Calculated properties

- otherwise pristine 2×1-reconstructed silicon (001) surface, band of the Si-Si stretch of SiH2 bonded to two Si (mixed with the motion of the slab's own bonds; the lower in wavenumber of 2 such; one mode per cell) at the reacting site before the step SiH2* → Si* + H2(g) (bridging the two atoms of one dimer (Si and Si)), computational cell 2.4 nm² in area: PBEsol (remark: less sure, as it couples to atoms that were held) vibrational frequency in the harmonic approximation 412 cm⁻¹
- alpha-quartz SiO₂ in P3₂21, P_Si-F_O associate, charge 0, C1 symmetry, local vibrational mode: the 2nd highest of 3, mainly a stretch of Si-F, in a phonon gap: PBEsol at r²SCAN's lattice (remark: its lab check passed, but had no case like this) vibrational frequency in the harmonic approximation 924 cm⁻¹